{"compound": "hexagonal Cs2NaGaF6", "system": "(01-12)-oriented surface", "method": "r2SCAN+rVV10", "χ (semilocal DFT) [eV]": -0.20, "IE (semilocal DFT) [eV]": 7.17}
{"compound": "orthorhombic Ba1 Cu1 Lu1 S3", "space_group": "Cmcm, #63", "system": "(1 3 0)-oriented surface", "method": "r²SCAN", "surface energy γ [J/m2]": 0.5}
{"compound": "BaYCl5", "space_group": "C2/c", "method": "derived from HSE06, and from the study of self-trapping (r2SCAN, with the carrier's self-interaction removed), with any spin-orbit correction", "theoretical separation of the self-trapped hole level from the CBM (any SOC correction included in the gap) [eV]": 2.91}
{"compound": "Ba8Zn15SnO24", "space_group": "Fmm2", "system": "(100) surface", "method": "r²SCAN", "surface energy γ [J/m2]": 0.7}